Computed values

Compound & System & Method & IAO charge on the central Ge atom [e] & IAO partial charge of the leaving germanium atom [e] \\
\hline
third transition state in the aqueous cleavage of the Ge-Ge bond of Ge(OGeH3)(GeH3)2-GeH3 (a cluster model of germanium under its native oxide) by water & 3 further explicit waters, in pure water, associative path; at this point: H transfer & ωB97M-V/SMD//B3LYP-D4 & 0.90 & -0.18 \\
third transition state in the aqueous cleavage of the Ge-Ge bond of GeH(OH)2-GeH3 (a cluster model of germanium) by HF2⁻ with NH4⁺ & 3 further explicit waters, etchant at 1 mol/L, its parts already together, associative path; at this point: H transfer & ωB97M-V/SMD//B3LYP-D4 & 1.54 & -0.16 \\